Calculations on rock-salt MgS(001) [Fm-3m] (d_slab = 10.4 Å) with GGA-PBEsol yield a VBM depth below vacuum of 5.58 eV.
With PBE+D3, we obtain for neutral hydrogen in an interstitial position in t-Te (supercell of 27 atoms) a calculated energy separation between the highest filled and lowest empty states of 0.000 eV.